| formula | system | method | remark | change in adsorption energy relative to the clean surface (positive = weaker binding) [eV] |
|---|---|---|---|---|
| CH₃O adsorbed on the Mo(321) surface with 2.4 preadsorbed Cp ligands per nm² | 1.67 nm² of surface per periodic cell | rev-vdW-DF2 | this method missed its lab check on clean surfaces; the layer has a lower arrangement that the search missed; the clean surface's cell may differ in width | 0.37 |
| RuOF4 adsorbed on Ru(0001) precovered with 11.8 F per nm² | 1.02 nm² cell | r2SCAN+rVV10//rev-vdW-DF2 | the same calculation in rev-vdW-DF2 missed its lab check on clean surfaces; it binds differently on the clean surface | 5.05 |